DFT (PBE) gives CoSi2 (Fm-3m, cubic) (constrained to the RuSi2 lattice) a mean NN distance of 2.459 angstrom and a ⟨d⟩ from the Co site to its 8 NNs of 2.459 angstrom. PBEsol+SOC gives cubic LuH2 an electronic DOS in a window of about ±0.2 eV centered on the Fermi energy of 0.194 states/eV per atom and a mean Fermi velocity ⟨vF⟩ of 7.131 10⁵ m/s. MACE-MPA-0 (machine-learned potential) gives L12 Pd3Fe a polycrystalline longitudinal sound velocity of 5.145 km s⁻¹, a polycrystalline shear wave velocity of 2.763 km s⁻¹ and an elastic Debye temperature θD of 374.1 K. AM05 gives Fe4CoO5 (I4/mmm) a magnetic moment per atom of 1.90 μB/atom. rSCAN gives WNbTaC3 (P3m1, trigonal) (remark: doubtful: it includes the strain energy of another functional's geometry) a formation energy of -0.44 eV atom⁻¹. DFT (PBE) gives GeSi7C8 (R3m) (-0.8% biaxial strain in the (0001) plane) an effective mass of electrons of 0.53 mₑ. DFT (PBE) predicts that NbTiGe2 (Cmmm, orthorhombic) (-1.5% biaxial strain parallel to (001), zero out-of-plane strain) has an electronic DOS in a window of about ±0.2 eV centered on the Fermi energy of 0.538 states/eV per atom, a mean Fermi velocity ⟨vF⟩ of 4.173 10⁵ m/s, an E_strained − E_unstrained of 6.765 meV/atom and an average in-plane stress (tensile positive) of -4.405 GPa. DFT (PBEsol) gives LiLaSnP2 (Pmmm) an electronic DOS in a window of about ±0.2 eV centered on the Fermi energy of 0.291 states/eV per atom.